Simulation summary

We ran DFT (r2SCAN) on YMgPtCu in #216 and found that its mean Bader basin volume (Y) is 14.3 Å³, its mean Bader basin volume (Mg) is 6.2 Å³, its mean Bader basin volume (Pt) is 32.0 Å³ and its mean Bader basin volume (Cu) is 21.2 Å³.
When V2PTe2 in R-3m is calculated with r2SCAN+rVV10, the states at Fermi level with spin-orbit coupling is 0.39 per eV per atom.
When C$_{10}$H$_{8}$O$_{6}$Pb in #15 is calculated with r2SCAN+rVV10, the energy above hull is 173 meV/atom, the cohesive energy is 5.19 eV/atom, the density is 2.99 g/cm³ and the formation energy with spin-orbit coupling is -0.535 eV/atom.
We ran r2SCAN+rVV10 on RbTlClF in #156 and found that its electron density of states mass is 4.1 m_e, its effective density of conduction states at 300 K is 2.1e+20 per cm³, its distance to the next conduction band is 1.85 eV, its hole mass is 6.1 m_e, its hole density of states mass is 7.6 m_e and its effective density of valence states at 300 K is 5.3e+20 per cm³.
We ran r2SCAN+rVV10 on HoInTe$_{2}$ in #166 and found that its field gradient Vzz (In) is -1.05 ×10²¹ V/m², its field gradient's asymmetry (In) is 0.00, its quadrupole coupling size (In) is 19.6 MHz, its highest NQR line (In) is 3.27 MHz, its field gradient Vzz (Te) is 4.89 ×10²¹ V/m² and its field gradient's asymmetry (Te) is 0.00.
We ran r2SCAN+rVV10 on K3Sc3HfSe8 in R-3m and found that its quadrupole coupling size (Sc) is 1.63 MHz, its highest NQR line (Sc) is 0.339 MHz, its field gradient Vzz (Hf) is 0.21 ×10²¹ V/m², its field gradient's asymmetry (Hf) is 0.00, its quadrupole coupling size (Hf) is 17.2 MHz and its highest NQR line (Hf) is 3.70 MHz.
When BaMg$_{4}$Si$_{2}$ in #65 is calculated with DFT (r2SCAN), the volume is 23.7 Å³ per atom.
We ran r2SCAN+rVV10 on CuC5NH5Cl3 in P-1 and found that its bulk over shear modulus is 2.69, its longitudinal sound speed is 4.03 km/s, its transverse sound speed is 2.01 km/s, its mean sound speed is 2.25 km/s, its Debye temperature is 293 K and its minimum lattice thermal conductivity is 0.85 W/(m K).
When CuAl2O4 in Cm is calculated with r2SCAN+U, the nearest neighbours (Al–O) is 1.77 Å and the nearest neighbours (Cu–O) is 1.84 Å.
When CaRhZnGe$_{2}$ in #119 is calculated with DFT (r2SCAN), the electrons per atom (filled shells, Ge 4p) is 3.4 and the band centre from the Fermi level (filled shells, Ge 4p) is -3.29 eV.
We ran DFT (r2SCAN) on Ti$_{2}$IrAl in #216 and found that its shear modulus is 80.7 GPa, its Young's modulus is 211 GPa, its Poisson ratio is 0.30, its density is 8.68 g/cm³, its hydrostatic bulk modulus is 180 GPa and its universal anisotropy index is 0.98.
When Mg$_{2}$TaN$_{3}$ in #15 is calculated with DFT (r2SCAN), the elastic constant (C11) is 295 GPa, the elastic constant (C12) is 101 GPa, the elastic constant (C13) is 80.9 GPa, the elastic constant (C22) is 208 GPa, the elastic constant (C23) is 138 GPa and the elastic constant (C33) is 297 GPa.